FeSb4 (space group C2), ruthenium dopant on an iron site, 1 out of 6 by r²SCAN → cell length a 6.050 Å, lattice parameter b 12.23 Å, c 6.593 Å, average nearest-neighbor distance at the 6-coordinate dopant site 2.635 Å, per-atom volume change ΔV/V0 0.991 %
Fe2Rh2Ca2As3P (space group C2) by GGA-PBEsol → enthalpy of formation -0.72 eV atom⁻¹
GaAlPAs (space group P3m1), neutral Al-on-P antisite, 36-atom cell by r²SCAN (remark: doubtful: the moment doesn't fit the electron count, so bands are partly filled on this k-mesh) → net μ_spin per cell 1.464 Bohr magnetons, largest local spin magnetic moment μ_spin 0.135 Bohr magnetons
La2Pt4Al3Sn (space group P-4m2) by LAK → electronic density of states near the Fermi level (within about 0.4 eV) 0.528 states/eV per atom
Cu2AgSn3Sb3 (space group R3) by optB88-vdW → electronic density of states near the Fermi level (within about 0.4 eV) 0.468 states/eV per atom, CuSnSb–AgSnSb mixing energy (P3m1 endmembers as reference) 7.057 meV atom⁻¹
AlKSeS (space group C2) by HSE → calculated energy gap 4.05 eV
rhombohedral lanthanum gallate, neodymium dopant on a lanthanum site, Nd doping level: 12.5% by r²SCAN → net μ_spin per cell 3 Bohr magnetons, largest local spin magnetic moment μ_spin 2.920 Bohr magnetons
Ga5ZnAg6(010) (space group C2/m), 4.4 Å thick layer by DFT-LDA → work function Φ 4.73 eV